formula; space group; system; functional; ionization potential (IP) [eV]
monoclinic ScTaS₄; #10; 2D slab, thickness 1 layer; LDA; 6.25
orthorhombic Ag₂ClBr(110) slab; #42; film thickness 8.1 Å; TASK; 6.01